Computed values

With r2SCAN+rVV10, without spin-orbit coupling, averaged at 300 K, over all directions, we obtain for tetragonal Ba4Hf3O9F2 (space group P4/nmm, tetragonal) a direction-averaged hole mass of 1.80 m₀.